- TlCrVI6 (P312), (11-20) surface, 10.6 Å film: HISS theoretical band gap 1.26 eV
- V4Rh (C2/m), (001) surface, 13.1 Å film: r2SCAN meta-GGA theoretical band gap 0.00 eV
- full-Heusler MnCo₂Al, Be substitutional on Co, 1 out of 16: DFT (PBEsol) substitution energy E_sub 0.51 eV
- Sc₃CoIn₂(110) (P4/mmm), t_film = 4.5 Å: LDA+SOC work function Φ 3.93 eV
- SrCa₅Zn₆(010) (Cmmm), t_film = 7.8 Å: HSE12 (remark: doubtful: it includes the strain energy of another functional's geometry) surface energy 0.71 J/m^2
- Mo₂V₂S₃Se₅ (Pm), Bi substitutional on vanadium (site 2 of 2), 1 out of 4: r2SCAN+D3(BJ) (remark: doubtful) total magnetic moment per cell 2.316 Bohr magnetons
- ScTaO₄(100) (Pmn2₁), t_film = 7.8 Å: sX-LDA ionization potential (IP) 8.72 eV
- Cu2HgGeS2Se2 (C2), I substituting for Se, 1 in 8: vdW-DF3-opt2 theoretical energy gap between occupied and unoccupied states 0.000 eV
- Sc6Pd5In (C2/m), neutral Pd vacancy (site 3 of 3), 24-atom cell, from the pure elements: HSE06 hybrid DFT (remark: doubtful: it includes the strain energy of another functional's geometry) E_f 2.50 eV
- MgNiIn (Pnma), (100) surface, 17.0 Å film: HSE12s+SOC (remark: doubtful: it includes the strain energy of another functional's geometry) surface energy 1.08 J/m^2
- RuSn₄(110) (Ccce), t_film = 11.0 Å: MS0 (remark: doubtful: it includes the strain energy of another functional's geometry) surface energy 0.89 J/m^2
- Si₂CN₄ (Pc), Cr substitutional on Si, 1 out of 8: SCAN (remark: doubtful: it includes the strain energy of another functional's geometry) substitution energy E_sub 2.68 eV
- UNCl (P4/nmm), La substitutional on U, 1 out of 8: r2SCAN meta-GGA (remark: doubtful: the cell isn't fully relaxed) substitution energy E_sub -1.18 eV
- Cs₆Ag₃AuI₂ (C2): WC (remark: doubtful: it includes the strain energy of another functional's geometry) ΔE_f -0.46 eV/atom
- ZrNiCuAl (F-43m), (110) surface, 8.6 Å film: r2SCAN meta-GGA density of states within about 0.2 eV of the Fermi energy 0.596 states/eV per atom
- InAl₅ (P4/mmm), Si substitutional on Al (site 1 of 3), 1 out of 20: r2SCAN+SOC density of states within about 0.4 eV of the Fermi energy 0.372 states/eV per atom
- Mg₂AgF₅ (Cmcm): DFT (PBEsol) cell volume per atom 12.5 Å³ per atom
- Bi₈Te₃ (C2/m), Fe substitutional on Bi (site 4 of 4), 1 out of 24: r2SCAN+rVV10 (remark: doubtful: the moment doesn't fit the electron count, so bands are partly filled on this k-mesh) total magnetic moment per cell 4.867 Bohr magnetons, largest on-site spin moment 3.483 Bohr magnetons
- Co4ZnGa3 (P4/mmm): r2SCAN meta-GGA minimum optical phonon frequency ω_min at the Γ point (imaginary modes negative) 104.4 cm^-1
- Pd2Au12AlIn (Cmmm): MS-PBEl (remark: doubtful: it includes the strain energy of another functional's geometry) ΔE_f -0.20 eV/atom
- PbFCl-type BaFI(100), t_film = 11.5 Å: SevenNet-0 (machine-learned potential) surface energy 0.29 J/m^2
- CaZrO₃, (010) thin film, around 10 Å in thickness, indices relative to the ordered structure's axes, outermost Ca exchanged for Zn: r2SCAN meta-GGA EA 3.51 eV
- MoIr₂Co(100) (I4/mmm), t_film = 5.7 Å: DFT (PBEsol) density of states within about 0.2 eV of the Fermi energy 1.602 states/eV per atom, spin polarisation near the Fermi level -17.50 %, largest on-site spin moment 1.390 Bohr magnetons
- Cd₆S₂SeTe₃ (P3m1), neutral Se-on-Te antisite (site 2 of 3), 36-site supercell, all Δμ = 0 relative to the elemental phases: DFT-LDA E_f -0.43 eV